Computed values

CdHgTiSe4 in I-4, #82
functional: PET-MAD-S 1.6 (machine-learned potential)
lowest zone-center optical phonon frequency (negative if imaginary): 37.81 1/cm

C16H20Te2 in P-1, #2
functional: HSE06+D3(BJ)
lowest zone-center optical phonon frequency (negative if imaginary): 32.75 1/cm

La6C2SnSb in Fm-3m, #225
functional: HSE03
lowest zone-center optical phonon frequency (negative if imaginary): 34.96 1/cm

Cu8Pb in I4/mmm, #139
functional: SevenNet-0 (machine-learned potential)
lowest zone-center optical phonon frequency (negative if imaginary): 55.59 1/cm

ReFe2Al in F-43m, #216
functional: SevenNet-0 (machine-learned potential)
lowest zone-center optical phonon frequency (negative if imaginary): 129.4 1/cm

NbCo3Si5 in I-4m2
functional: PET-OMat-S (machine-learned potential)
lowest zone-center optical phonon frequency (negative if imaginary): 106.8 1/cm

C6H5N3OS in P21, #4, 4 GPa
functional: r²SCAN+D3(BJ)
lowest zone-center optical phonon frequency (negative if imaginary): 27.60 1/cm

Zr3Hf5Si8 in Pm, #6
functional: PET-MAD-S 1.6 (machine-learned potential)
lowest zone-center optical phonon frequency (negative if imaginary): 88.56 1/cm

Mn2AlZn in P4/mmm, #123
functional: HSE06
remark: doubtful
lowest zone-center optical phonon frequency (negative if imaginary): 153.6 1/cm

HfTi2Zn3 in P4/mmm, #123
functional: PBEsol
lowest zone-center optical phonon frequency (negative if imaginary): 100.2 1/cm

SrMnF6 in P312, #149
functional: MACE-MPA-0 (machine-learned potential)
lowest zone-center optical phonon frequency (negative if imaginary): 46.31 1/cm

Ta4IrCu3 in Pmmm, #47
functional: PBEsol
lowest zone-center optical phonon frequency (negative if imaginary): 81.71 1/cm

NaLaTa2O6 in Fm-3m, #225
functional: MACE-MPA-0 (machine-learned potential)
lowest zone-center optical phonon frequency (negative if imaginary): -126.5 1/cm

NbCoSi in F-43m, #216
functional: PBEsol
lowest zone-center optical phonon frequency (negative if imaginary): 292.9 1/cm

Zr5Ga6 in Cmmm
functional: PET-MAD-S 1.6 (machine-learned potential)
lowest zone-center optical phonon frequency (negative if imaginary): 59.37 1/cm

NiPdSn2 in P21/m, #11
functional: PBEsol
lowest zone-center optical phonon frequency (negative if imaginary): 57.73 1/cm

CsKNa2Zn4P4 in I4mm, #107
functional: PET-OMAD-S (machine-learned potential)
lowest zone-center optical phonon frequency (negative if imaginary): 66.47 1/cm

Ta3Cr7FeAl in P3m1, #156
functional: SevenNet-0 (machine-learned potential)
lowest zone-center optical phonon frequency (negative if imaginary): 68.29 1/cm

Mn2Ni3Au3 in Pmmm, #47
functional: PBEsol
lowest zone-center optical phonon frequency (negative if imaginary): 82.67 1/cm

WNi2Ga in P4/mmm, #123
functional: PBEsol
lowest zone-center optical phonon frequency (negative if imaginary): 126.6 1/cm

MnPt6Ni5 in Immm, #71
functional: PET-OMat-S (machine-learned potential)
lowest zone-center optical phonon frequency (negative if imaginary): 81.34 1/cm

Co3Cu3Al2 in Amm2, #38
functional: PET-OMat-S (machine-learned potential)
lowest zone-center optical phonon frequency (negative if imaginary): 104.3 1/cm

La3Ni2 in I4/mmm, #139
functional: SevenNet-l3i5 (machine-learned potential)
lowest zone-center optical phonon frequency (negative if imaginary): -26.14 1/cm

SrFe2Se4 in I4/m, #87
functional: SevenNet-0 (machine-learned potential)
lowest zone-center optical phonon frequency (negative if imaginary): -48.15 1/cm